Simulation summary

Calculations on ordered Zr0.75Ti0.25 (space group No. 44) with r²SCAN yield a colour CIELAB (L*) of 83, a colour CIELAB (a*) of 1, a colour CIELAB (b*) of 2 and a colour CIELAB (C*) of 2.